{"formula": "Rb4AuI2Cl", "sg": "P2/m", "case": "neutral I-on-Cl antisite, 32-atom cell", "xc": "HISS", "calculated largest energy gap near the Fermi level [eV]": 3.922, "calculated E_gap (HOMO-LUMO) [eV]": 3.922}
{"formula": "ZrW₆B₇", "sg": "No. 15", "case": "far configuration", "xc": "BEEF-vdW", "remark": "doubtful: it includes the strain energy of another functional's geometry", "energy change ΔE on forming the pair from isolated defects [eV]": 0.032}
{"formula": "Pd₄AgO₈", "sg": "No. 12", "xc": "DFT-r2SCAN", "density of states within about 0.4 eV of the Fermi energy [states/eV per atom]": 0.526}
{"formula": "LaCoIrGe₂ (100)", "sg": "No. 119", "case": "6.1 Å thick film", "xc": "DFT-HSE06", "density of states within about 0.2 eV of the Fermi energy [states/eV per atom]": 0.348}
{"formula": "LaY₂Ga₆", "sg": "No. 162", "case": "neutral Ga vacancy defect (Vac(Ga)), calculated in a cell of 27 atoms", "xc": "MGGAC", "density of states within about 0.4 eV of the Fermi energy [states/eV per atom]": 0.470}
{"formula": "CoGaGe", "case": "(110)-cut slab, film thickness ~10 Å, plane indexed on the ordered lattice, Mn replacing the outermost Co atoms", "xc": "DFT (LDA)", "E_vac − E_F [eV]": 4.62}
{"formula": "MnHfAs₂O₈", "sg": "No. 119", "case": "neutral As vacancy defect (Vac(As)) (site 1 of 2), calculated in a cell of 36 atoms", "xc": "DFT-r2SCAN", "remark": "not the ground state", "average outward breathing displacement of the defect's nearest neighbours [Å]": 0.062, "maximum host-atom displacement Δr_max [Å]": 0.869}
{"formula": "Cd₂Zn₃S₃Se₂", "sg": "No. 160", "xc": "DFT-HSE06", "calculated band gap E_g [eV]": 1.72}
{"formula": "A15 trichromium silicide", "case": "Co-on-Cr substitution (Co(Cr)), sublattice concentration 1/24", "xc": "revTPSS", "remark": "doubtful: it includes the strain energy of another functional's geometry", "ΔE_sub [eV]": 0.74}
{"formula": "Sn₂PtSe₆", "sg": "No. 148", "case": "nanosheet, layer count 1", "xc": "r²SCAN+rVV10", "formation energy [eV/atom]": -0.40}
{"formula": "HfFePtAl", "sg": "F-43m", "case": "(110) surface, 4.4 Å film", "xc": "mBEEF", "E_vac − E_F [eV]": 4.39}
{"formula": "Sr2SiS4", "sg": "Ama2", "case": "neutral Li interstitial, 28-atom cell", "xc": "DFT (LDA)", "remark": "doubtful", "cell spin magnetic moment [μ_B]": 0.336, "highest spin magnetic moment among all atomic sites [μ_B]": 0.083}
{"formula": "nickel aluminate (NiAl₂O₄)", "sg": "No. 141", "case": "Cr-on-Al substitution (Cr(Al)), sublattice concentration 1/8", "xc": "TM", "remark": "doubtful: it includes the strain energy of another functional's geometry", "ΔE_sub [eV]": 2.54}
{"formula": "MgLa₂TiO₆", "sg": "No. 14", "case": "Pb-on-La substitution (Pb(La)), sublattice concentration 1/8", "xc": "DFT-r2SCAN", "cell spin magnetic moment [μ_B]": 1, "highest spin magnetic moment among all atomic sites [μ_B]": 0.177}
{"formula": "K₃AgAu₂As₂", "sg": "No. 12", "xc": "DFT-HSE06", "incompressibility [GPa]": 24}
{"formula": "Sn₆S₅", "sg": "No. 12", "xc": "DFT-HSE06", "remark": "doubtful: it includes the strain energy of another functional's geometry", "formation energy [eV/atom]": -0.22}